{"formula": "tetragonal AgGaSnTe4", "sg": "No. 82", "xc": "r2SCAN+rVV10 and r2SCAN", "elastic constant (C11) [GPa]": 42.3, "elastic constant (C12) [GPa]": 19.0, "elastic constant (C13) [GPa]": 27.1, "elastic constant (C33) [GPa]": 46.5, "elastic constant (C44) [GPa]": 23.2, "elastic constant (C66) [GPa]": 18.6}
{"formula": "tetragonal LaIn(AsO4)2", "sg": "No. 82", "xc": "r2SCAN", "elastic constant (C11) [GPa]": 230, "elastic constant (C12) [GPa]": 140, "elastic constant (C13) [GPa]": 105, "elastic constant (C33) [GPa]": 173, "elastic constant (C44) [GPa]": 25.1, "elastic constant (C66) [GPa]": 70.2}
{"formula": "Zn3BeTe4", "sg": "I-42m", "xc": "r2SCAN+rVV10 and r2SCAN", "elastic constant (C11) [GPa]": 80.1, "elastic constant (C12) [GPa]": 41.9, "elastic constant (C13) [GPa]": 41.9, "elastic constant (C33) [GPa]": 79.4, "elastic constant (C44) [GPa]": 37.7, "elastic constant (C66) [GPa]": 37.9}
{"formula": "MgHgSi2P4", "sg": "I-4", "xc": "r2SCAN", "elastic constant (C11) [GPa]": 125, "elastic constant (C12) [GPa]": 59.7, "elastic constant (C13) [GPa]": 66.1, "elastic constant (C33) [GPa]": 108, "elastic constant (C44) [GPa]": 55.8, "elastic constant (C66) [GPa]": 52.8}
{"formula": "rhombohedral Ga4B6O15", "sg": "No. 146", "xc": "r2SCAN", "elastic constant (C15) [GPa]": 1.8}
{"formula": "Ca2ScGaS5", "sg": "Cmc21", "xc": "r2SCAN", "elastic constant (C11) [GPa]": 136, "elastic constant (C12) [GPa]": 29.7, "elastic constant (C13) [GPa]": 26.4, "elastic constant (C22) [GPa]": 85.1, "elastic constant (C23) [GPa]": 46.6, "elastic constant (C33) [GPa]": 73.0}
{"formula": "orthorhombic Na3BeAlSi2O8", "sg": "No. 18", "xc": "r2SCAN", "elastic constant (C44) [GPa]": 51.2, "elastic constant (C55) [GPa]": 70.2, "elastic constant (C66) [GPa]": 71.6}
{"formula": "monoclinic LuY15O24", "sg": "No. 5", "xc": "r2SCAN", "elastic constant (C11) [GPa]": 243, "elastic constant (C12) [GPa]": 113, "elastic constant (C13) [GPa]": 93.8, "elastic constant (C22) [GPa]": 224, "elastic constant (C23) [GPa]": 113, "elastic constant (C33) [GPa]": 244}